Compound	Space group	System	Functional	Result
Zr2Si	#140	B at an interstitial site (B_i)	r²SCAN	binding energy of a single interstitial B atom -1.43 eV; volume occupied by a single inserted B atom 10.0 Å^3; ΔM_tot of the cell on adding one B atom 0.00 Bohr magnetons
Hf15ZrC8N8	#1	-	r²SCAN	average volume per atom 12 Å³ per atom
Mn3CoSi4	#146	Br at an interstitial site (Br_i)	r²SCAN	ΔM_tot of the cell on adding one Br atom -3.8 Bohr magnetons
Ga2BiP	#122	Be atom occupying a Ga lattice site (Be_Ga)	the study of a defect (r2SCAN, against HSE06's band edges)	defect formation energy (DFE) with E_F at the center of the band gap, under defect-favoring growth conditions 0.40 eV
Nb3Ni3C	Fd-3m	(100) surface	r²SCAN	specific surface energy 2.7 J/m²
Ta2Mo2O11	#166	-	HSE	calculated energy gap 4.1 eV
Pb3GeSe4	#221	-	QSGW	calculated energy gap 0.3 eV
NaTiTaSi2O8(SO4)	#9	-	HSE	calculated E_g (direct) 5.15 eV
Hf3O3N2	#63	-	derived from HSE06, and from the study of self-trapping (r2SCAN, with the carrier's self-interaction removed), with any spin-orbit correction	calculated band gap (including any spin-orbit correction) minus the self-trapped electron level depth 3.93 eV
Bi2Sn3Se6	#166	scheme: MBD-FI, parts: layers	HSE06+MBD-FI (on r2SCAN+rVV10's structures)	HSE06 exfoliation energy per unit area with many-body dispersion (MBD-FI) 12.5 meV/Å²
(110) La2IrO6 surface	#19	-	r²SCAN	specific surface energy 1.0 J/m²
(10-1) TaNbSe3 surface	#11	-	r²SCAN	workfunction 4.6 eV
Ga3SiCN3	#31	-	r²SCAN	magnetization M 0.0 Bohr magnetons per atom
Ti2IrGa3	#194	-	r²SCAN	largest atom-resolved magnetic moment 0.49 Bohr magnetons; spontaneous magnetization 0.00 T; Fermi-level spin polarization magnitude 0.00 %; energetic preference for ferromagnetism over the lowest-lying alternative ordering -32 meV per magnetic atom
(0001) Hf3Al4C6 surface	#166	-	the study of adsorption in HSE06+D4 (starting from r2SCAN's structures)	HSE06+D4 adsorption energy of oxygen 1.15 eV
BaNdCo2O5	#47	-	r²SCAN	formation energy -2.3 eV/atom